Simulation summary

formula & space group & functional & result \\
\hline
Bi$_{2}$CuIrO$_{8}$ & Cmmm & r2SCAN meta-GGA & shear modulus 60.7 GPa; Young modulus 160 GPa; negative ratio of transverse to axial strain 0.32; crystallographic density D$_{x}$ 8.94 g/cm^3; bulk modulus −V(∂P/∂V) 142 GPa; A$_{U}$ 2.6 \\
C$_{12}$H$_{10}$Cl$_{2}$CsN$_{2}$O$_{4}$ & P$\bar{1}$ & r2SCAN+rVV10 & average volume per atom 12 Å³ per atom \\